Simulation summary

formula  space group  case  method  remark  result
a-InGaZnO₄ model prepared by cooling at 270 K/ps  -  Ga atom (with a share of the trapped electrons; neighbours O at 1.86, 1.91 and 2.17 Å; nearest metal Ga at 2.53 Å; 2.53 Å from the defect) at interstitial H (charge -1; as a hydroxyl; nearest metals Zn at 2.4 Å, Zn at 2.5 Å, Ga at 2.5 Å, Zn at 2.9 Å and Zn at 3.1 Å)  DFT-r2SCAN  not checked against measurements; a learned potential made the glass; metals trap two of the electrons, and in HSE06 such forms are almost never as stable as charge +1; without the cell's charged background, about 0.2 eV higher per unit of positive charge; with the core hole its sign may differ  initial-state ΔBE(Ga 1s) vs. the Ga mean in the defect-free film 0.09 eV; initial-state Ga 1s core-level shift (CLS) from the same atom's binding energy in the pristine structure 0.34 eV
CuAl2  I4/mcm  -  DFT-r2SCAN  not checked against measurements  unbound Schottky defect formation energy per f.u. 3.28 eV; antisite pair formation energy (non-interacting defects) 1.36 eV; Cu Frenkel pair formation energy for well-separated defects 2.07 eV; Al Frenkel pair formation energy for well-separated defects 3.43 eV
the Ru adatom on Al-terminated CsCl-type RuAl(210)  -  ideal cut, lowest-energy termination  DFT-PBEsol  the same calculation in r2SCAN missed its lab check on pure metals' adatoms; its lowest form is Ru on Al's site plus Al adatom; uses lower magnetic states in which it wasn't relaxed  migration energy E_m for motion along [001] 1.15 eV; ΔE_f + ΔE_m for diffusive transport along [001], stoichiometric crystal at 300 °C 2.33 eV; barrier height for diffusion in the [001] direction (lowest metastable state on the path taken as zero) 0.80 eV
free pair of neutral technetium and ruthenium atoms  -  lowest electronic state found, relative to the separated-atom limit  scalar-relativistic ωB97M-V  not checked against measurements  interaction energy ΔE_int at 0.3 Å 11126.1 eV; interaction energy ΔE_int at 0.35 Å 7631.4 eV; interaction energy ΔE_int at 0.4 Å 5313.3 eV; interaction energy ΔE_int at 0.45 Å 3741.1 eV; interaction energy ΔE_int at 0.5 Å 2722.3 eV; interaction energy ΔE_int at 0.6 Å 1547.8 eV
the reaction Co(CO)2(NO)* → Co(CO)(NO)* + CO* on Si-terminated CoSi2(111)  -  -  harmonic transition-state theory on rev-vdW-DF2  this method missed its lab check on barriers; no saddle, as the path falls straight to the products; a reactant or product has no intact minimum  log10(k_rev/s⁻¹) at 300 °C, per site at unit coverages 5.4
amorphous In-Ga-Zn-O (In:Ga:Zn = 4:1:1)  -  11 O atoms (those within 4 Å of the defect) at interstitial H (charge -1; as H on metal; nearest metals In at 1.8 Å, In at 2.1 Å, Zn at 2.2 Å, Zn at 2.8 Å and Ga at 3.0 Å)  DFT-r2SCAN  not checked against measurements; a learned potential made the glass; the structure isn't a minimum in HSE06; usually not the lowest form at this charge; without the cell's charged background, about 0.2 eV higher per unit of positive charge  initial-state contribution to the mean oxygen 1s binding-energy shift from the same atoms in the absence of the defect -0.07 eV
the gas-phase dissociative electron attachment e⁻ + CHF=CH → C2HF⁻ + H  -  parent molecule: 2-fluorovinyl radical  CCSD(T)//ωB97X-D3(BJ)  not checked against measurements  thermochemical onset at 0 K 2.27 eV
amorphous indium zinc oxide with an atomic In:Zn ratio of 2:1  -  Zn atom (bonded to 4 O; 3.67 Å from the defect) at interstitial H (charge -1; as H on metal; nearest metals In at 1.9 Å, In at 1.9 Å, In at 3.0 Å, In at 3.1 Å and In at 3.4 Å)  DFT-r2SCAN  not checked against measurements; a learned potential made the glass; the structure isn't a minimum in HSE06; usually not the lowest form at this charge; without the cell's charged background, about 0.2 eV higher per unit of positive charge; with the core hole its sign may differ  initial-state ΔBE(Zn 1s) vs. the Zn mean in the defect-free film -0.18 eV; initial-state Zn 1s core-level shift (CLS) from the same atom's binding energy in the pristine structure -0.05 eV
surface reaction cyclo[CCHCHCHCH](ads) → cyclo[CCCHCHCH](ads) + H(ads) on CoSi(100) with mixed Co/Si termination  -  -  r2SCAN+rVV10//rev-vdW-DF2  the same calculation in rev-vdW-DF2 missed its lab check; the slab's lower magnetic state isn't used  intrinsic activation energy of the surface step, from the adsorbed reactant 0.69 eV
gaseous SiH2ClBr⁻  -  doublet, anion of: bromochlorosilane  ωB97X-D3(BJ)  -  Hirshfeld spin population ρ_spin(Cl) 0.15; Hirshfeld spin population ρ_spin(Br) 0.18
gas-phase ionizing electron–CF₃CH₂I collision yielding I + CF₃CH₂⁺ + 2e with the ion in a rearranged structure  -  parent molecule: 1,1,1-trifluoro-2-iodoethane  B2GP-PLYP-D3(BJ)//ωB97X-D3(BJ)  this method's mean absolute error is over its lab check's limit  thermochemical onset at 0 K 11.23 eV
the gas-phase ligand exchange GeH4 + Zn(C2H5)2 → GeH3CH2CH3 + ZnH(C2H5)  -  -  r2SCAN-D4//ωB97X-D3(BJ)  not checked against measurements  activation enthalpy at 298 K relative to the separated reactants on the singlet surface 134.4 kJ mol⁻¹
amorphous SiO2 with 4.1 OH per nm²  -  reaction [C2H3O2]* + Hf(OtBu)4 → OtBu* + [C2H3O2]Hf(OtBu)3 (Hf(OtBu)4 = tetrakis(tert-butoxo)hafnium) at a full inhibitor layer of acetic acid (bound by AcOH + OH* → C2H3O2* + H2O; 3.4 per nm²), 1.45 nm² cell, gas at 10 Pa  transition-state theory on rev-vdW-DF2//r2SCAN+rVV10  not checked against measurements; an unconfirmed saddle; one patch of a glass that a learned potential made; the slab has a lower form; with estimated vibrations  log10 of the net rate per site in s⁻¹ at 150 °C, ignoring competing reactions -9.4; log10 of the net rate per site in s⁻¹ at 250 °C, ignoring competing reactions -8.8; log10 of the net rate per site in s⁻¹ at 350 °C, ignoring competing reactions -8.3
free pair of neutral chlorine and copper atoms  -  CM-frame energies, classical scattering off the repulsive wall of the lowest electronic state found  scalar-relativistic CCSD(T)  not checked against measurements  momentum-transfer cross section at 100 eV 2.98 Å²; momentum-transfer cross section at 300 eV 1.80 Å²; momentum-transfer cross section at 1000 eV 0.963 Å²; momentum-transfer cross section at 3000 eV 0.459 Å²
amorphous In-Ga-Zn-O (In:Ga:Zn = 4:2:3)  -  Zn atom (bonded to 4 O; 2.98 Å from the defect) at interstitial H (charge -1; as H on metal; nearest metals In at 1.8 Å, Ga at 2.3 Å, Ga at 2.7 Å, Zn at 2.8 Å and Zn at 3.0 Å)  DFT-r2SCAN  not checked against measurements; a learned potential made the glass; usually not the lowest form at this charge; without the cell's charged background, about 0.2 eV higher per unit of positive charge; with the core hole its sign may differ  initial-state ΔBE(Zn 1s) vs. the Zn mean in the defect-free film 0.12 eV; initial-state Zn 1s core-level shift (CLS) from the same atom's binding energy in the pristine structure 0.10 eV
amorphous SiBCN with 8% H (modelled as Si28B24N54C8H10)  -  reaction Si-N + HF → Si-F + H-N of one molecule with one Si-N bond, at one 1.8 Å bond picked for a low transition state, with the attacked Si bonded to 3 N and 1 C, and the leaving N to 3 Si at angles of 100° and 107° to the bond, in the product  r2SCAN+rVV10  the glass is a bond-switching model; the attacked bond doesn't fully break  net Bader charge of the silicon atom under attack 3.02 e; Bader charge on the leaving N atom -1.97 e; QTAIM charge of the molecule's F atom -0.87 e; net Bader charge on the transferring H 0.46 e